TaVP₂ (tantalum vanadium phosphide) (Imm2), (010) slab, 4.9-Å-thick slab by PET-OMat-S (machine-learned potential) => E_surf 2.55 J/m²
YSc₂InN₄ (yttrium scandium indium nitride) (I-4m2), (100) slab, 4.6-Å-thick slab by PET-OMAD-S (machine-learned potential) => E_surf 0.98 J/m²
ScCuSi (scandium copper silicide) (P-62m), (10-10) slab, 16.4-Å-thick slab by PW91 (remark: doubtful: it includes the strain energy of another functional's geometry) => E_surf 1.91 J/m²
Li₂ZnGe (lithium zinc germanide) (F-43m), (110) slab, 10.8-Å-thick slab by PBE (remark: doubtful: it includes the strain energy of another functional's geometry) => E_surf 0.63 J/m²
HfTiN2 (P4/mmm), (110) surface, 6.6 Å film by MACE-MPA-0 (machine-learned potential) => E_surf 1.34 J/m²
rock-salt magnesium sulfide, (001) slab, 7.8-Å-thick slab by r²SCAN (remark: doubtful: it includes the strain energy of another functional's geometry) => E_surf 0.50 J/m²
W₂MoSi₆ (tungsten molybdenum silicide) (C2/m), (001) slab, 17.9-Å-thick slab by r²SCAN => E_surf 2.94 J/m²
TiGeO₄ (Cmmm), (010) slab, 12.9-Å-thick slab by SevenNet-0+D3(BJ) (machine-learned potential) => E_surf 1.03 J/m²
V2TaMoC4 (C2/m), (010) surface, 7.5 Å film by PBEsol => E_surf 3.30 J/m²
Ga₂NP (P3m1), (11-20) slab, 7.1-Å-thick slab by LDA (remark: doubtful: it includes the strain energy of another functional's geometry) => E_surf 0.67 J/m²
Cu3Ti-type Cu₃Sn, (100) slab, 4.3-Å-thick slab by LDA (remark: doubtful: it includes the strain energy of another functional's geometry) => E_surf 1.55 J/m²
rutile tin dioxide (P4₂/mnm), (100) slab, 4.8-Å-thick slab by PW91 => E_surf 1.09 J/m²